Calculated properties

RuCp2 adsorbed on hydroxylated bixbyite Y2O3(111), with 3.1 bridging OH per nm², molecular adsorption, coverage 0.52 nm⁻² by rev-vdW-DF2//r2SCAN+rVV10 (remark: not checked against measurements) => ΔE_ads (negative means binding) -0.74 eV
Al(C2H5)3 adsorbed on Al-terminated θ-CuAl2(001) precovered with 1.1 acac per nm², 1.83 nm² cell, acac: acetylacetonate by rev-vdW-DF2 (remark: this method missed its lab check on clean surfaces; the surface itself rearranges; it may split as it lands) => binding energy to the surface (negative if bound) -1.44 eV
MoOCl adsorbed on the Si-terminated (10-11) surface of hexagonal MoSi2 by r2SCAN+rVV10//rev-vdW-DF2 (remark: the same calculation in rev-vdW-DF2 missed its lab check) => binding energy to the surface (negative if bound) -5.34 eV, reaction energy to form it from solid molybdenum and gaseous HCl, H2O and H2 -2.07 eV
TiCl4 adsorbed on hydroxylated monoclinic ZrO2(-111) with 4.5 × 10¹⁴ bridging OH per cm², molecular adsorption, coverage 0.75 nm⁻² by HSE06-D3//r2SCAN+rVV10 (remark: not checked against measurements; a bond of the surface opens) => ΔE_ads (negative means binding) -3.32 eV
Nb(N(CH3)2)5 adsorbed on a (10-12)-oriented, silicon-terminated NbSi2 substrate by rev-vdW-DF2 (remark: this method missed its lab check) => binding energy to the surface (negative if bound) -0.97 eV, reaction energy to form it from solid niobium and gaseous CH4, NH3 and H2 8.01 eV
HI adsorbed on the Ru(0001) surface precovered with 11.8 × 10^14 O atoms/cm², slab cell with a surface area of 1.02 nm² by rev-vdW-DF2 (remark: this method missed its lab check on clean surfaces) => binding energy to the surface (negative if bound) -0.56 eV
SiCl2 adsorbed on bare Rh(111), coverage 1.01 per nm², intact by vdW-DF2 (remark: the same calculation in r2SCAN+rVV10 missed its lab check; at best metastable, as a reacted form is lower in r2SCAN+rVV10) => ΔE_ads (negative means binding) -2.45 eV
NEt3 adsorbed on β-Si3N4(0001) with 6.0 NH2 and 6.0 NH per nm², molecular adsorption, coverage 0.67 nm⁻² by rev-vdW-DF2//r2SCAN+rVV10 (remark: not checked against measurements) => ΔE_ads (negative means binding) -0.47 eV
benzene adsorbed on bare α-MoO3(010), molecular adsorption, coverage 0.77 nm⁻² by r2SCAN+rVV10 => ΔE_ads (negative means binding) -0.31 eV
Ni(acac)2 adsorbed on α-cristobalite SiO2(101) with 4.9 single silanols per nm², molecular adsorption, coverage 0.61 nm⁻² by RPBE-D3//r2SCAN+rVV10 (remark: the same calculation in r2SCAN+rVV10 missed its lab check) => ΔE_ads (negative means binding) -1.29 eV
trisilylamine adsorbed on W(110), with half a layer of O in threefold hollows (2×1), coverage 0.88 per nm², intact by r2SCAN+rVV10 (remark: not checked against measurements; at best metastable, as a reacted form is lower in r2SCAN+rVV10) => ΔE_ads (negative means binding) -0.99 eV
SF6 adsorbed on a freestanding MoS2 monolayer with one S vacancy per 16 top-layer S sites, molecular adsorption, coverage 0.72 nm⁻² by r2SCAN+rVV10 (remark: not checked against measurements) => ΔE_ads (negative means binding) -0.29 eV
SiH2I2 adsorbed on Si-terminated MnP-type RhSi(011) (axes b < a < c) precovered with 1.9 acac per nm², 1.58 nm² cell, acac: acetylacetonate by r2SCAN+rVV10//rev-vdW-DF2 (remark: the same calculation in rev-vdW-DF2 missed its lab check on clean surfaces; an adsorbed state may be short-lived; it may split as it lands) => binding energy to the surface (negative if bound) -0.94 eV
SiH2I2 adsorbed on Si-terminated PtSi(011) (axes b < a < c) precovered with 3.8 CH2CHCH2 per nm², 1.58 nm² cell by rev-vdW-DF2 (remark: this method missed its lab check on clean surfaces) => binding energy to the surface (negative if bound) -0.52 eV
SiF3CH3 adsorbed on Ru/Si-terminated CsCl-type RuSi(110) by RPBE//rev-vdW-DF2 (remark: the same calculation in rev-vdW-DF2 missed its lab check) => binding energy to the surface (negative if bound) 0.14 eV, formation energy relative to CH4(g), SiH4(g), HF(g) and H2(g) -3.24 eV
BH3 on clean Co(0001), molecular adsorption, coverage 1.19 nm⁻² by RPBE (remark: the same calculation in r2SCAN+rVV10 missed its lab check; counts from the monomer, though the vapour can be largely dimers) => ΔE_ads (negative means binding) -1.74 eV
AsH3 adsorbed on hydroxylated rutile SnO2(110), with 4.7 terminal OH and 4.7 bridging OH per nm², molecular adsorption, coverage 0.78 nm⁻² by ωB97M-V//r2SCAN+rVV10 (remark: not checked against measurements; depends on the slab's thickness) => ΔE_ads (negative means binding) -0.28 eV
CH2CHCCH/Mo(110) adsorption system by r2SCAN+rVV10//rev-vdW-DF2 (remark: the same calculation in rev-vdW-DF2 missed its lab check) => binding energy to the surface (negative if bound) -5.35 eV, energy of formation from CH4(g) and H2(g) 2.28 eV
atomic F adsorbed on amorphous Si2N2O with 1.7 NH2, 3.4 OH and 3.4 NH per nm², coverage 0.85 per nm² by RPBE-D3//r2SCAN+rVV10 (remark: not checked against measurements; one small patch, and a learned potential made the glass; the surface is metastable, as it has a lower form; a bond of the surface opens) => ΔE_ads (negative means binding) -3.27 eV, E_ad referenced to 0.5 F2 -2.30 eV
H2O2 adsorbed on Cu(111) by r2SCAN+rVV10//rev-vdW-DF2 (remark: the same calculation in rev-vdW-DF2 missed its lab check) => binding energy to the surface (negative if bound) -0.54 eV, energy of formation from H2O(g) and H2(g) 3.09 eV
C2H2 adsorbed on the Ir(111) surface precovered with 23.3 × 10^14 B atoms/cm², slab cell with a surface area of 1.03 nm² by rev-vdW-DF2 (remark: this method missed its lab check on clean surfaces; the surface itself rearranges; the layer rearranges into a higher form than its reference, and a lower one may exist; the search may have missed a lower arrangement of the layer) => binding energy to the surface (negative if bound) -4.13 eV, shift in adsorption energy vs. the clean surface (positive if weaker) -1.07 eV
BuOH adsorbed on 4H-SiC(0001), with one OH on each top Si atom, molecular adsorption, coverage 1.02 nm⁻² by HSE06-D3//r2SCAN+rVV10 (remark: not checked against measurements; an idealized termination) => ΔE_ads (negative means binding) -0.65 eV
CH2NCCH adsorbed on NiSi(111) exposing both Ni and Si atoms by RPBE//rev-vdW-DF2 (remark: the same calculation in rev-vdW-DF2 missed its lab check) => binding energy to the surface (negative if bound) -2.56 eV, ΔE_f (vs. CH4(g), NH3(g), H2(g)) 4.91 eV
WCl5 on an initially clean, non-crystalline InGaZnO4 surface, molecular adsorption, coverage 0.86 nm⁻² by RPBE-D3//r2SCAN+rVV10 (remark: not checked against measurements; partly dissociated, with a bond stretched by over 18%; one small patch, and a learned potential made the glass; a bond of the surface opens) => ΔE_ads (negative means binding) -3.37 eV